DFT results

r²SCAN gives Ca4Ni3C5 [C2/m] a resistivity–mean free path product along the worst axis of 158 ×10⁻¹⁶ Ω m².
r²SCAN gives Ca3Ga2 [C2/c] a resistivity–mean free path product along the worst axis of 29.8 ×10⁻¹⁶ Ω m².
r²SCAN predicts that Mg2IrZn [Pmmn] has a resistivity–mean free path product along the worst axis of 16.7 ×10⁻¹⁶ Ω m².
r²SCAN predicts that YCu2GaAl [P4/nmm] has a resistivity–mean free path product along the worst axis of 12.2 ×10⁻¹⁶ Ω m².
r²SCAN gives Sr2RhAgN [P4/mmm] a resistivity–mean free path product along the worst axis of 34.8 ×10⁻¹⁶ Ω m².
r²SCAN predicts that TiRh3Ga2 [Cmmm] has a resistivity–mean free path product along the worst axis of 36.9 ×10⁻¹⁶ Ω m².
r²SCAN gives Y3PtGa3 [C2/m] a resistivity–mean free path product along the worst axis of 49.2 ×10⁻¹⁶ Ω m².
r²SCAN gives ScZr2Ti [Pmmn] a resistivity–mean free path product along the worst axis of 34.1 ×10⁻¹⁶ Ω m².
r²SCAN gives La2AuIn8 [P4/mmm] a resistivity–mean free path product along the worst axis of 27.3 ×10⁻¹⁶ Ω m².
r²SCAN gives Ca2Pd4Bi3 [Cmce] a resistivity–mean free path product along the worst axis of 29.0 ×10⁻¹⁶ Ω m².
r²SCAN predicts that Ca2Co5Si4 [Fmmm] has a resistivity–mean free path product along the worst axis of 80.3 ×10⁻¹⁶ Ω m².
r²SCAN gives ZrAgSn [Pnma] a resistivity–mean free path product along the worst axis of 45.6 ×10⁻¹⁶ Ω m².
r²SCAN predicts that Sc2OsGa [P4/mmm] has a resistivity–mean free path product along the worst axis of 18.6 ×10⁻¹⁶ Ω m².
r²SCAN gives YPdSi [Pmmn] a resistivity–mean free path product along the worst axis of 42.4 ×10⁻¹⁶ Ω m².
r²SCAN gives ScNiGe [Pnma] a resistivity–mean free path product along the worst axis of 30.7 ×10⁻¹⁶ Ω m².
r²SCAN predicts that La2Cu3Ga2 [C2/m] has a resistivity–mean free path product along the worst axis of 24.8 ×10⁻¹⁶ Ω m².
r²SCAN gives Ni7PdSi8 [P-1] a resistivity–mean free path product along the worst axis of 17.0 ×10⁻¹⁶ Ω m².
r²SCAN gives Cr2Ni6Pt [C2/m] a resistivity–mean free path product along the worst axis of 15.5 ×10⁻¹⁶ Ω m².
r²SCAN gives DyPd2Ga [Pnma] a resistivity–mean free path product along the worst axis of 22.1 ×10⁻¹⁶ Ω m².
r²SCAN predicts that V3WFe2 [Cmmm] has a resistivity–mean free path product along the worst axis of 12.4 ×10⁻¹⁶ Ω m² and a current spin polarisation P of -30 %.
r²SCAN predicts that GdNiSb2 [P4/nmm] has a resistivity–mean free path product along the worst axis of 51.0 ×10⁻¹⁶ Ω m².
r²SCAN predicts that La2Ir4AgGe3 [P-4m2] has a resistivity–mean free path product along the worst axis of 34.4 ×10⁻¹⁶ Ω m².
r²SCAN predicts that Ba2Au3Sn4Bi [P-4m2] has a resistivity–mean free path product along the worst axis of 93.2 ×10⁻¹⁶ Ω m².
r2SCAN+rVV10 gives Ba2PbPaS6 [P2_1/c] a resistivity–mean free path product along the worst axis of 65.8 ×10⁻¹⁶ Ω m².
r²SCAN predicts that MnU2N3 [Immm] has a resistivity–mean free path product along the worst axis of 34.0 ×10⁻¹⁶ Ω m² and a current spin polarisation P of -3 %.
r²SCAN gives TaMnPt2 [P4/mmm] a resistivity–mean free path product along the worst axis of 19.7 ×10⁻¹⁶ Ω m² and a current spin polarisation P of -66 %.
r²SCAN gives PtZn2 [Cmcm] a resistivity–mean free path product along the worst axis of 16.0 ×10⁻¹⁶ Ω m².
r²SCAN predicts that Y3MnAl3Si2 [P-62m] has a resistivity–mean free path product along the worst axis of 37.1 ×10⁻¹⁶ Ω m².
r²SCAN gives Sr2NiRh4As3 [P-4m2] a resistivity–mean free path product along the worst axis of 30.4 ×10⁻¹⁶ Ω m² and a current spin polarisation P of 29 %.
r²SCAN predicts that Zr4Ni3As8 [P-4m2] has a resistivity–mean free path product along the worst axis of 60.6 ×10⁻¹⁶ Ω m².
r2SCAN+rVV10 predicts that Na3Pu2HfSe6 [C2/m] has a resistivity–mean free path product along the worst axis of 390 ×10⁻¹⁶ Ω m² and a current spin polarisation P of 100 %.
r²SCAN predicts that LaRuRh2B [P4/mmm] has a resistivity–mean free path product along the worst axis of 13.0 ×10⁻¹⁶ Ω m².